DFT results

Compound & Space group & System & Functional & Remark & Surface energy [J/m2] \\
\hline
rhombohedral lanthanum ruthenium silicide La2RuSi (11-20) surface & No. 160 & 8.4 Å film & optB88-vdW & doubtful: it includes the strain energy of another functional's geometry & 1.03 \\